Calculated properties

| Crystal | Space group | Method | Remark | Average volume per atom [Å³/atom] |
|---|---|---|---|---|
| Y4Ti4Ga3Ge | I4mm | HSE06 | doubtful | 22 |